Simulation summary

Crystal, Case, Functional, Remark, Result
O-deficient site (V_O) with added S close to the a-Al2O3/a-InGaZnO4 interface, 0.2 Å into the amorphous InGaZnO4 from interface 1, DFT (r2SCAN), one site in one model; the glass itself may hold the carrier; the passivant doesn't stay bonded at the defect; the defect moves or rebonds away from this site; includes a wider rearrangement of the stack; an unsure charge correction; its depth differs with its charge; the same calculation in HSE06 missed its lab check, thermodynamic transition level ε(+6/+4) relative to the valence band maximum of amorphous InGaZnO4 1.10 eV
N on O's site with added F near the interface of amorphous SiO2 on amorphous InGaZnO4 (model 2), 1.5 Å into the amorphous InGaZnO4 from interface 1, TASK, one site in one model; a metastable level in HSE06; the glass itself may hold the carrier; the defect moves or rebonds away from this site; includes a wider rearrangement of the stack; an unsure charge correction; its depth differs with its charge; the same calculation in HSE06 missed its lab check, thermodynamic transition level ε(+3/+2) relative to the valence band maximum of amorphous InGaZnO4 0.84 eV